DFT results

Task: estimate the PBE result for ordered Ge0.25Si0.75O2 (space group P-4).
Answer: magnetic moment 0.00 Bohr magnetons per atom

Q: What does r2SCAN+rVV10 give for VKBr3 (space group Pnma)?
A: The E_form is -1.57 eV/atom.

Task: estimate the PBE result for BiTlSe2 (space group R-3m).
Answer: D_calc 7.69 g/cm³, energy above the lowest-energy combination of other phases -66 meV/atom and crystal binding energy relative to isolated atoms 2.89 eV/atom

Task: estimate the r²SCAN result for Rh3MgLaSi (space group P-6m2).
Answer: V/N 17.5 A^3/atom

Task: estimate the PBE result for Al2RuTh (space group Cmcm).
Answer: E_form -0.59 eV/atom

Task: estimate the r2SCAN+rVV10 result for ThCl2F2 (space group P2/c).
Answer: magnetic moment 0.00 Bohr magnetons per atom

Q: What does r²SCAN give for CsCl-type RuTa?
A: The D_calc is 14.84 g/cm³, the energy above the lowest-energy combination of other phases is 98 meV/atom, the crystal binding energy relative to isolated atoms is 7.46 eV/atom and the density of states at the Fermi energy is 0.99 per eV per atom.
Experiment gives RuTa (L1_0, P4/mmm) a density of 14.83 g/cm³.

Task: estimate the r2SCAN+rVV10 result for HfNaCsTe3 (space group C2/c).
Answer: E_form -1.13 eV/atom

Task: estimate the r2SCAN+U result for NiB2O4 (space group P6122) (remark: the magnetic order is undecided).
Answer: magnetic moment 0.29 Bohr magnetons per atom

Task: estimate the r²SCAN result for Ca2Ni3Si8 (space group Amm2).
Answer: magnetic moment 0.00 Bohr magnetons per atom

Q: What does r²SCAN give for La2O2Te (space group P-3m1) (NM calculation)?
A: The D_calc is 6.41 g/cm³ and the crystal binding energy relative to isolated atoms is 6.35 eV/atom.

Q: What does r2SCAN+U+rVV10 give for MnK2Cl4 (space group Cmce)?
A: The V/N is 27.4 A^3/atom.

Task: estimate the r2SCAN+rVV10 result for BaO·2H2O (space group P4mm).
Answer: V/N 9.1 A^3/atom

Task: estimate the r²SCAN result for Fe2CuNaS4 (space group Pc).
Answer: highest magnetic moment on any atom 3.43 Bohr magnetons, spontaneous magnetization 0.00 T and energy of the lowest non-ferromagnetic order relative to the ferromagnetic state -482 meV per magnetic atom

Task: estimate the r²SCAN result for CoTcO4 (space group I41md).
Answer: V/N 9.7 A^3/atom

Q: What does PBE give for antiperovskite GaFe3N (space group Pm-3m)?
A: The magnetic moment is 1.05 Bohr magnetons per atom.